First-principles data

Calculations on Y-doped ferroelectric ZrO2 (Pca21, 6.25% cation substitution, 1.56% of O sites vacant for charge compensation) with dopants filling adjacent (001) cation planes one after another (stress-free, Zr30Y2O63 cell, lowest unconstrained path found for polarization reversal in 32 formula units) with HSE06 on r2SCAN+rVV10 geometries (remark: not checked against measurements) yield a ferroelectric switching barrier of 16.8 meV per formula unit.

With r²SCAN, we obtain for polar orthorhombic (Pca21) HfO2 with Gd on 3.12% of the cation sites and F on 1.56% of the anion sites (stress-free, one quasi-random Hf31GdO63F cell, uniform polarization reversal with the polar and spacer layers swapping roles) (remark: not checked against measurements; another path to the same state is lower) a ferroelectric switching barrier of 68.3 meV per formula unit.